Compound; Symmetry; System; Theory; Remark; Result
a shorted capacitor of wurtzite Al0.67Sc0.33N (0001) between Pt(111) electrodes; -; 8 cation planes thick, ordered alloy with zigzag chains of the rarer cation, fcc Pt strained to fit the film, abrupt single-domain model, with Mo in place of the metal of the electrode's first plane at its top interface, polarized toward the top interface; TASK on r²SCAN+rVV10 geometries; "the same calculation in HSE06 missed its lab check; an electrode reconstructed"; "electron SBH at the interface on the tail side of the polarization vector 2.28 eV; φBn at the interface where P points from the film into the electrode 1.87 eV; hole Schottky barrier height with polarization pointing away from the interface 1.59 eV; Schottky barrier for holes ΦBp (P toward the contact) 2.01 eV"
F grain-boundary diffusion in the (10-12)[1-210] symmetric tilt GB of HCP Ru; -; -; r2SCAN; this method missed its lab check; solute segregation energy from the preferred site in bulk ruthenium (negative for binding) -1.14 eV
a-In–Ga–Zn–O with cation ratio In:Ga:Zn = 3:2:1; -; "O atom (bonded to 2 In and 2 Ga; to 1 In and 2 Ga without the defect; 2.56 Å from the defect) at an O vacancy holding one H (charge -1; as H on metal; the missing O was bonded to 1 In, 1 Ga and 1 Zn; nearest metals In at 1.9 Å, Ga at 2.0 Å, Zn at 2.4 Å, In at 2.5 Å and Ga at 3.0 Å)"; LAK on r²SCAN geometries; "such values missed their lab check; a learned potential made the glass; it may ionize in a larger cell; metals trap two of the electrons, and in HSE06 such forms are almost never as stable as charge +1; includes a lasting rearrangement of the glass"; C_Q(¹⁷O) 1.52 MHz
single Cd atom on freestanding 1T-HfS2 monolayer with one S vacancy in the top S layer; -; -; RPBE on r²SCAN+rVV10 geometries; not checked against measurements; "penetration barrier from above, relative to the landing site 3.86 eV; crossing barrier from the lower face to the upper face, with the landed adatom as initial state 3.35 eV"
an N vacancy with added 2 H near the interface of Si3N4 on the polar faces of GaN; -; 1.5 Å into the amorphous Si3N4 from interface 1, the Ga face, (0001), of GaN against Si3N4; HSE06; "one site in one model; the defect moves or rebonds away from this site; its rebonding leaves an atom further out short of a bond; not checked against measurements"; −ΔE for the capture of 2 free H atoms, with q = 0 before and after capture 4.98 eV
O vacancy next to 2 substitutional N on 2 neighboring O sites, near the interface of amorphous Al2O3 on amorphous SiO2; -; depth in a-Al2O3 = 1.2 Å, relative to interface 1; r2SCAN; "one site in one model; one charge is only metastable; the glass itself may hold the carrier; includes a wider rearrangement of the stack; the same calculation in HSE06 missed its lab check"; (+2/+1) charge transition level above the a-Al2O3 VBM -0.97 eV
wurtzite aluminum nitride; -; V(N)–Y(Al) center, charge +2, spin 1/2, about Cs symmetry, nucleus: Al with 4 N at 1.88 to 1.94 Å, 2.95 Å from the atom with the most spin, mean of 2 alike; HSE06; -; "²⁷Al nuclear quadrupole coupling constant (NQCC) 3.94 MHz; η 0.73; integrated spin magnetization in the atom's Voronoi volume 0.004 electrons; s-projected spin magnetization within the atom's PAW sphere 0.001 electrons; l = 1 component of the spin population in the atom's PAW sphere 0.001 electrons"
outward diffusion of B at the Si/Ti-terminated C54-TiSi2(131) surface; -; axes a < b < c, 1.4 B atoms/nm², from its most stable site 2.15 to 4.3 Å deep to that up to 2.15 Å deep; rev-vdW-DF2; "not checked against measurements; the saddle leads to a state with a displaced host atom"; "overall electronic energy barrier (w/o ZPVE) 0.62 eV; ZPE correction to the activation energy -0.04 eV; rate prefactor ν at 300 °C 9.2e+12 s⁻¹"
monoclinic hafnium oxide; -; Ti(Hf)–Sc(Hf) center, charge 0, spin 1/2, about C1 symmetry, nucleus: O with 2 Hf at 2.04 to 2.05 Å and 1 Sc at 2.12 Å, 2.7 Å from the atom with the most spin; HSE06; a lower, rearranged state exists; "isotropic hyperfine parameter a for ¹⁷O -7.61 MHz; A_dip(¹⁷O) (A∥ = A_iso + 2A_dip) -8.91 MHz; eQV_zz/h at the ¹⁷O nucleus 1.06 MHz; η 0.43; integrated spin magnetization in the atom's Voronoi volume 0.051 electrons; s-projected spin magnetization within the atom's PAW sphere 0.001 electrons"
zinc diffusion in bulk body-centered cubic molybdenum; -; -; RPBE; the same calculation in r2SCAN missed its lab check; migration energy of the Zn–vacancy pair on Mo sites 1.33 eV
Y,F-codoped polar orthorhombic Hf0.5Zr0.5O2 (Pca2₁) with Y on 12.5% of cation sites and F on 6.25% of anion sites; -; zero pressure, single Hf14Zr14Y4O60F4 SQS realization, lowest switching path found with all atoms free to move independently, 32 f.u.; r²SCAN+rVV10; -; "average volume per cation in the transition-state structure 34.23 Å³; calculated E_gap (at the transition state) 4.65 eV"
SiH4/Si-covered δ-Ni2Si(100) (b < a < c, Ni-terminated, 13.4 Si/nm²); -; 1.05 nm² of surface per periodic cell; RPBE//rev-vdW-DF2; the same calculation in rev-vdW-DF2 missed its lab check on clean surfaces; surface binding energy of the adsorbate, Eb (negative if bound) 0.15 eV
β-Si3N4(0001) surface terminated with 6.0 NH2 and 6.0 NH per nm²; -; "band of the C-H stretch of CH3 bonded to N (mixed with the antisymmetric C-H stretch of CH3 bonded to N; the higher in wavenumber of 2 such; 2 modes per cell) at the reacting site before the step N-Hf(NH2)(NMe2)2* + NH3 → N-Hf(NH2)2(NMe2)* + HNMe2 (earlier: Hf(NMe2)4 binds at N-H and loses NMe2 as HNMe2, then NH3 replaces the grafted group's NMe2 with NH2, releasing HNMe2), cell covering 1.5 square nanometres"; PBEsol; not checked against measurements; integrated IR absorption intensity per cell, polarised along the surface normal 9.9 km/mol
Co (cobalt); Fm-3m, #225; open ledge with line direction [11-2] on the (111)-oriented surface, no reconstruction, monolayer-high, from the (243) vicinal surface with 7.3 Å wide terraces; LDA on rescaled PBEsol geometries; the same calculation in r2SCAN+rVV10 missed its lab check; "E_step per period along the step 1019 meV; ledge energy per unit length 242.9 meV/Å"
InGaZnO4; P2/m; Rh on Ga's site, Ga and Zn ordered in rows, charge 0, spin 1, about Cs symmetry, nucleus: O with 1 Rh at 2.01 Å and 3 In at 2.21 to 2.24 Å, 2.01 Å from the atom with the most spin; r²SCAN on HSE06 geometries; in a test radical the isotropic part was over 25% off the all-electron value; "isotropic hyperfine parameter a for ¹⁷O -2.05 MHz; A_dip(¹⁷O) (A∥ = A_iso + 2A_dip) 1.98 MHz"
amorphous gallium zinc oxide with an atomic Ga:Zn ratio of 2:1; -; "Ga atom (bonded to 4 O; 3.51 Å from the defect) at an O vacancy (charge 0; the missing O was bonded to 2 Ga and 1 Zn; nearest metals Ga at 1.7 Å, Zn at 1.7 Å, Ga at 2.4 Å, Ga at 3.2 Å and Ga at 3.5 Å)"; LAK on r²SCAN geometries; "such values missed their lab check; a learned potential made the glass"; ⁷¹Ga QCC (C_Q) 25.8 MHz
amorphous TiSi2O6; -; reaction Si-O + NH3 → Si-NH2 + H-O of one molecule with one Si-O bond, at one 1.61 Å bond picked as typical, with the attacked Si bonded to 4 O, and the leaving O to 2 Si at an angle of 134° to the bond; transition-state theory on r²SCAN+rVV10; "not checked against measurements; a learned potential made the glass; other bonds change too; may be several orders of magnitude too high; the search is unsure in glasses with a metal; the attacked bond doesn't fully break; counted from a lower form of the glass; no tunnelling or back reaction"; log10 of the reaction rate per bond in s⁻¹ at 25 °C, in equilibrium with the gas at 1 bar -32.6
the reaction SiH3Cl* → SiH2Cl* + H* on Si-terminated Mo3Si(110) precovered with 17.7 F per nm²; -; 1.35 nm² cell; rev-vdW-DF2; "this method missed its lab check on clean surfaces' barriers; the surface itself rearranges; the layer rearranges into a higher form than its reference, and a lower one may exist"; "activation energy (Ea) relative to the adsorbed reactant state 3.05 eV; transition-state energy relative to the separately adsorbed products 1.33 eV; energy of the activated complex relative to the reactant in the gas phase 2.79 eV"
Pt substituted at the Ti position in non-crystalline TiB2; -; averaged over the different sites; RPBE on r²SCAN geometries; "not checked against measurements; a learned potential made the glass; some hops differ from the host atom's; sites were chosen for an easy hop of the host's atom"; "solute–vacancy binding energy for an adjacent Ti vacancy (positive = attraction) 0.11 eV; relative activation energy for vacancy hopping vs Ti (barrier difference less binding) -0.94 eV"
amorphous In-Zn oxide (In:Zn = 1:5); -; "O atom (bonded to 2 In and 2 Zn; 2.98 Å from the defect) at interstitial H (charge +1; as a hydroxyl; nearest metals Zn at 2.4 Å, Zn at 2.4 Å, Zn at 2.5 Å, Zn at 2.6 Å and Zn at 2.7 Å)"; r2SCAN; "such values missed their lab check; a learned potential made the glass; includes a lasting rearrangement of the glass"; "C_Q(¹⁷O) -2.24 MHz; quadrupole asymmetry parameter η 0.70"
rhombohedral aluminum fluoride; -; point defect Au(Al); DD-RSH-CAM; this charge state isn't settled; "closest gold–fluorine distance, charge state +2 1.84 Å; off-center displacement of Au (charge state +2) 0.01 Å; closest gold–fluorine distance, charge state +1 1.86 Å; off-center displacement of Au (charge state +1) 0.00 Å; closest gold–fluorine distance, charge state 0 2.01 Å; off-center displacement of Au (charge state 0) 0.00 Å"
perovskite CaTiO3 with 4 Ca replaced by Ba and 4 Ti by Zr in a supercell of 8 formula units; -; space group P1, single quasi-random configuration, relaxed stress-free cell, referred to pseudocubic axes a ≤ b ≤ c; PBEsol; "not checked against measurements; the perovskite cell's tilts and polarity may come from its cation order"; largest deviation of α, β or γ from 90° 0.1 °
amorphous In-Ga-Zn oxide (In:Ga:Zn = 1:3:2); -; mean spectrum of 8 random O atoms, defect-free, quenched sample 6, 1 eV broadening, energy scale calibrated to ZnO's measured peak; LAK with a full core hole on r²SCAN geometries; "not checked against measurements; a learned potential made the glass"; "O K-edge absorption cross section at the 1st of 2 peaks 1.12 Mb; σ_abs at O K-edge peak 2 of 2 0.37 Mb"
a (110) superlattice of perovskite BaTiO3 and BaZrO3; -; 3 and 1 cation planes in turn, stress-free, space group Pmm2; r²SCAN+rVV10; not checked against measurements; "Ti-site ECoN 5.1; largest deviation of Ti from its ideal lattice site 0.21 Å; average length of the bonds to zirconium 2.089 Å; d_min of Zr bonds 2.059 Å; Zr-site ECoN 6; largest deviation of Zr from its ideal lattice site 0.06 Å"